Crystal	Symmetry	System	Functional	Remark	Result
CaCuO2	Cmmm	-	r2SCAN	-	nearest neighbours (Cu–O) 1.93 Å; nearest neighbours (Ca–O) 2.43 Å
Y3Cu3Sb4	I-43d	substitutional carbon on the antimony site, optimal growth conditions for forming the defect	r²SCAN with HSE06 band edges	-	formation energy with Fermi level at valence band top (charge +1) 4.64 eV; formation energy with Fermi level at valence band top (charge 0) 4.62 eV; formation energy with Fermi level at valence band top (charge -1) 4.79 eV
ScCu4Sn	F-43m	(100) face, outermost layer Sc, subsurface 2 Cu	r2SCAN	-	work function 3.3 eV
DyMoO4Cl	C2/m	O vacancy, site 4i at 0.46 0 0.2	HSE06	further charges may be stable; 4f levels left out	transition level above valence band (+2/+1) 2.23 eV; transition level below conduction band (+2/+1) 1.57 eV; transition level above valence band (+1/0) 3.32 eV; transition level below conduction band (+1/0) 0.48 eV
HfSnO4	Cmmm	substitutional niobium on the hafnium site	DD-RSH-CAM	further charges may be stable	transition level above valence band (+1/0) 3.95 eV; transition level below conduction band (+1/0) 1.46 eV; transition level above valence band (0/-1) 5.16 eV; transition level below conduction band (0/-1) 0.25 eV
tetragonal BaNi2As2	I4/mmm	(103) face, outermost layer Ni, subsurface As	r2SCAN	-	outer atoms move out from slab middle (Ni) -0.53 Å
La8GeSe3S4	R-3m	(01-12) face, outermost layer La4GeSeS2, subsurface La4Se2S2 and, on the other side, outermost layer La4Se2S2, subsurface La4GeSeS2	r²SCAN+rVV10	-	mean surface energy 0.80 J/m²; mean tensile surface stress averaged over directions 1.1 N/m
monoclinic RbTaO3	-	substitutional molybdenum on the tantalum site, 4i Wyckoff site with reduced coordinates (0.26, 0, 0.7)	r²SCAN with HSE06 band edges	-	transition level above valence band (+1/0) 3.20 eV; transition level below conduction band (+1/0) 1.93 eV; transition level above valence band (0/-1) 4.21 eV; transition level below conduction band (0/-1) 0.92 eV
ZB GaAs	-	pair made of antisite gallium on the arsenic sublattice and substitutional zinc on the gallium site	HSE06	-	binding energy (positive if they attract) (Ga_As(+1) + Zn_Ga(-1) + h⁺ → Ga_As–Zn_Ga(+1)) 0.82 eV; binding energy (positive if they attract) (Ga_As(+1) + Zn_Ga(-1) → Ga_As–Zn_Ga(0)) 0.74 eV; binding energy (positive if they attract) (Ga_As(0) + Zn_Ga(-1) → Ga_As–Zn_Ga(-1)) 0.62 eV; binding energy (positive if they attract) (Ga_As(-1) + Zn_Ga(-1) → Ga_As–Zn_Ga(-2)) -0.22 eV
Co0.5Cr1.5B	I4/mcm	random alloy	r2SCAN	-	energy of formation -0.2 eV/atom
CsCl-type ScRu	-	(100) face, outermost layer Sc, subsurface Ru	r2SCAN	-	work function 3.0 eV
MnSiN2	Pna2_1	-	r2SCAN	-	net moment 0.0 μB/atom